First-principles data

We ran DFT-PBEsol on RbIrTe2 (P-3m1, trigonal) (remark: without LO-TO splitting) and found that its highest optical phonon frequency at Γ is 183 cm⁻¹.

We ran rVV10 on AgBS2 (C2/c, monoclinic) and found that its incompressibility is 35 GPa.